Calculated properties

r2SCAN+rVV10 predicts that Cs$_2$Pb$_2$Se$_3$ (#15) has a net spin moment of 0.00 μB per atom.
r2SCAN+rVV10 predicts that BaPtBi$_2$ (#129) has a net spin moment of 0.00 μB per atom.
r²SCAN predicts that BeZnGe$_2$As$_4$ (#121) has a net spin moment of 0.00 μB per atom.
r²SCAN gives Rh$_6$In$_3$Sn$_2$B$_2$ (#189) a net spin moment of 0.00 μB per atom.
r²SCAN gives Sm2FeIr3 (R-3m) (remark: 4f moments left out) a net spin moment of 0.00 μB per atom.
r²SCAN gives MoP$_2$ (#36) a net spin moment of 0.00 μB per atom.
r2SCANh predicts that 2H-LiTaS$_2$ has a net spin moment of 0.00 μB per atom.
DFT-LDA gives Y20MnSi11 (Amm2) a net spin moment of 0.00 μB per atom.
r²SCAN predicts that Sm$_2$Co$_5$B$_4$ (#69) (remark: 4f moments left out) has a net spin moment of 0.05 μB per atom.
r²SCAN gives NdNi2Si (Cmcm) (remark: 4f moments left out) a net spin moment of 0.00 μB per atom.
optB86b-vdW predicts that BiAsTeSe$_2$ (#160) has a net spin moment of 0.00 μB per atom.
r²SCAN gives Nb$_2$Te$_2$Se (#12) a net spin moment of 0.00 μB per atom.